First-principles data

We ran PBEsol0 on MgHg3S4 (P3m1) (+4.5% shear strain between [1-100] and [0001]) and found that its computed band gap is 1.54 eV. We ran TPSS on Pd₂In (Fd3̄m, No. 227) and found that its density of states N(E) averaged over approximately E_F ± 0.2 eV is 0.716 states/eV per atom. When NaSrAt3 (P63/mmc) (at 3 GPa) is calculated with WC, the computed band gap is 1.45 eV. When MnFe₂ZnN (P4/mmm, No. 123) ((110) plane strained biaxially by -1%) is calculated with PET-OMat-S (machine-learned potential), the lowest ω_opt(Γ) (< 0 if imaginary) is 158.7 cm⁻¹. We ran MS1 on Pb₃CdSSe₃ (R3m, No. 160) (remark: doubtful: it includes the strain energy of another functional's geometry) and found that its formation energy from the elements is -0.48 eV/atom. When IrAg₇ (Fm3̄m, No. 225) ((001) plane strained biaxially by +3%) is calculated with HSE06, the computed band gap is 0.00 eV. When Al₃TiRh₄ (P4/mmm, No. 123) is calculated with PBEsol, the cell volume per atom is 13.5 Å^3/atom. We ran MN12-SX on Mg₂Zn₄S₂TeSe₃ (C2, No. 5) and found that its computed direct gap E_g,dir is 2.462 eV. When ScBi₃Se₄Te₂ (Cm, No. 8) is calculated with LDA, the average electron effective mass is 0.28 m_0. When thionyl dichloride (P2₁/m, No. 11) is calculated with HSE06+D3(BJ) (remark: doubtful), the average electron effective mass is 2.32 m_0. When ReO3-type titanium(III) fluoride is calculated with PBEsol+U, the computed band gap is 0.00 eV. When AlIn2GaO4F4 (Cm) is calculated with HISS+SOC, the average electron effective mass is 0.39 m_0.